First-principles data

When α-cristobalite SiO2(101) with 4.9 Si-CH3 per nm² is calculated with PBEsol ΔSCF on r2SCAN+rVV10 geometries (remark: its lab check passed, but had no case like this), the Si 2p3/2 core ionization energy at an interior site around 4 Å deep (from the vacuum level, calibrated to one experimental peak) is 107.22 eV and the O 1s core ionization energy at an interior site around 4 Å deep (from the vacuum level, calibrated to one experimental peak) is 536.80 eV.
When gaseous MoO2Cl⁺ (cation of: chlorodioxomolybdenum) is calculated with ωB97M-V//ωB97X-D3(BJ), the ground-state 2S + 1 value is 1.
When an extra O atom at an interstitial site in a stack of monoclinic HfO2(010) between Mo(110) electrodes (1.5 Å from the outermost atomic plane of the electrode at interface 1, 9.4×10¹³ cm⁻²) is calculated with r²SCAN (remark: one site in one model; not checked against measurements), the defect formation energy, EF set by the metal electrode, μ from the total energy of the O2 molecule is -4.68 eV.
When an O atom (bonded to 3 In; 3.63 Å from the defect) at an O vacancy holding one H (charge +1; as H on metal; the missing O was bonded to 3 In; nearest metals In at 1.9 Å, In at 2.3 Å, In at 2.4 Å, In at 3.4 Å and In at 4.0 Å) in non-crystalline In2O3 is calculated with r²SCAN (remark: such values missed their lab check; a learned potential made the glass), the ¹⁷O C_Q is 3.90 MHz and the asymmetry parameter η of the electric field gradient tensor is 0.60.
When an O atom (bonded to 2 Ga and 2 Zn; 3.87 Å from the defect) at an O vacancy (charge 0; the missing O was bonded to 2 Ga and 1 Zn; nearest metals Ga at 1.6 Å, Zn at 1.6 Å, Ga at 1.7 Å, Zn at 3.1 Å and In at 3.3 Å) in non-crystalline InGaZnO4 is calculated with r²SCAN (remark: not checked against measurements; a learned potential made the glass; with the core hole its sign may differ), the initial-state O 1s binding energy relative to the average for oxygen in the defect-free film is -0.11 eV and the ΔEB(O 1s, initial state) with respect to the same site in the defect-free cell is 0.18 eV.
We ran DD-RSH-CAM on the point defect Na_i in h-boron nitride (P6_3/mmc) (remark: a lower state may be missing; this method missed its lab check on levels) and found that its PL band width W(300 K) for hole capture by the 0 state is 0.74 eV.
When the reaction MoH2(Cp)* → MoH2* + (Cp)* on Si-terminated tetragonal MoSi2(112) is calculated with harmonic transition-state theory on RPBE//rev-vdW-DF2 (remark: a much lower path may exist; the saddle is mainly another motion than the bond's breaking), the base-10 logarithm of the forward reaction rate constant in s⁻¹ at 200 °C is -3.4, the base-10 logarithm of the forward reaction rate constant in s⁻¹ at 300 °C is -0.3 and the base-10 logarithm of the forward reaction rate constant in s⁻¹ at 400 °C is 1.8.
When Sb_Ge at the (111) extrinsic stacking fault in germanium (Fd-3m) (charge state 0, carrier included as in heavily doped material, relative to the bulk site) is calculated with PBEsol on rescaled r2SCAN geometries (VASP) (remark: not checked against measurements), the site energy ΔE in a cubic (ABC) stacking environment, 1.2 Å from the central plane of the planar defect is -0.011 eV, the site energy at 2.0 Å from the fault center (hexagonal stacking) is -0.041 eV and the site energy at 4.5 Å from the fault center (hexagonal stacking) is -0.048 eV.